## MoO₈WZr [#8]
DFT-PBEsol results
electron band mass: 0.85 m₀

## Ge₂In₂O₇ [#12], at 9 GPa
DFT-r2SCAN results
remark: doubtful
harmonic average of the effective mass of holes over crystal directions: 1.779 m₀

## AgAlAu₄ [#12]
DFT (LDA) results
DOS within ~0.2 eV of E_F: 0.298 states/eV per atom

## Ni2CoGaO6 [R3], +2% biaxial strain in the (0001) plane
MACE-MPA-0 (machine-learned potential) results
atomic volume: 10 Å³ per atom